Compound & Symmetry & Theory & Magnetic moment per atom [μB per atom] \\
\hline
cadmium diphosphate (Cd$_2$P$_2$O$_7$) & C2/m, #12 & r2SCAN meta-GGA & 0.00 \\
NiMnTc$_2$O$_6$ & R$\bar{3}$, #148 & r2SCAN+rVV10 & 0.30 \\
Cu3ScSe3 & R-3 & r2SCAN meta-GGA & 0.00 \\
Ca4FeO5 & I4/mmm & r2SCAN+U & 0.00 \\